crystal	space group	case	method	remark	result
triclinic ordered Pb$_2$Cu$_2$Te$_{0.5}$S$_{0.5}$Se$_2$	P$\bar{1}$	(100) in-plane biaxial strain of +2.4%	DFT-r2SCAN	-	lattice parameter along the a axis 6.504 angstrom; unit cell dimension b 7.577 angstrom; lattice parameter c 8.354 angstrom; D$_{calc}$ 7.658 g cm⁻³; mean nearest-neighbor separation 2.585 angstrom; min. Te–1NN distance 2.700 angstrom
Cr5Al2CN2	R-3m	-	DFT-r2SCAN	not the ground state	volume per atom 11 Å³/atom